Simulation summary

Q: What does PBEsol give for Mo4V [C2/m]?
A: The electronic density of states near the Fermi level (within about 0.2 eV) is 0.534 states/eV per atom, the GH is 117.0 GPa, the modulus of elasticity (Hill average) is 306.2 GPa, the VRH Poisson's ratio is 0.309, the aggregate compressional wave velocity VP is 6.591 km s⁻¹ and the S-wave velocity of the polycrystalline material is 3.468 km s⁻¹.

Task: estimate the MS-PBEl result for ZnCuLaMg(110) surface [F-43m] (12.2 Å film) (remark: doubtful: it includes the strain energy of another functional's geometry).
Answer: surface energy σ 0.93 J/m2

Task: estimate the PBEsol result for W6NbCN6 [P3m1].
Answer: bulk modulus K 397 GPa

Q: What does WC give for lanthanum vanadate(001) surface [I41/a] (8.9 Å film)?
A: The calculated minimum direct band gap is 2.974 eV.

Q: What does HISS give for Co3Ru(11-20) surface [P-6m2] (6.4 Å film)?
A: The magnetic moment is 1.81 μ_B/atom.

Q: What does PBEsol+DMFT give for GaNi6Fe5 [C2/m]?
A: The largest paramagnetic-state d-shell local moment at long times is 2.168 μ_B and the max. instantaneous d moment is 2.512 μ_B.

Q: What does r2SCAN give for arsenic at the sulfur position in chalcopyrite copper indium sulfide [I-42d] (1 in 16)?
A: The lattice parameter a is 5.520 Å, the c-axis length is 11.22 Å, the mean dopant–neighbour distance over the 4 closest atoms is 2.455 Å and the ΔV/V (per-atom volumes) is 0.777 %.

Q: What does HSE06 give for a thin film exposing the (100) face of CaRbCsCl4 (about 8 Å thick, with Sr for the outermost Ca)?
A: The calculated minimum direct band gap is 5.704 eV.

Q: What does BEEF-vdW give for AuKC2(110) surface [P4/mmm] (6.0 Å film)?
A: The ionization potential is 5.25 eV.

Q: What does r2SCAN+rVV10 give for Ga4InP4As(11-20) surface [R3m] (7.9 Å film)?
A: The ionization potential is 5.50 eV.

Task: estimate the SG4 result for Al2VHf3C2 [P3m1] (remark: doubtful: it includes the strain energy of another functional's geometry).
Answer: formation energy -0.64 eV/atom

Task: estimate the HSE06 result for lithium at the zinc position (site 1 of 4) in Zn4HgCd3S8 [Pm] (1 in 8).
Answer: calculated width of the largest electronic gap close to EF 2.216 eV and calculated energy separation between the highest filled and lowest empty states 0.000 eV

Task: estimate the PBEsol result for Zn3Ag4Zr2(001) surface [Fmmm] (20.1 Å film).
Answer: electronic density of states near the Fermi level (within about 0.2 eV) 0.542 states/eV per atom

Q: What does HSE06 give for NiIrY2(110) surface [Fm-3m] (7.1 Å film) (remark: doubtful: it includes the strain energy of another functional's geometry)?
A: The surface energy σ is 1.33 J/m2.

Q: What does r2SCAN give for TaSi [P213]?
A: The electronic density of states near the Fermi level (within about 0.2 eV) is 0.287 states/eV per atom.

Task: estimate the BLYP result for InPd2(110) surface [C2/m] (7.4 Å film).
Answer: electronic density of states near the Fermi level (within about 0.2 eV) 0.480 states/eV per atom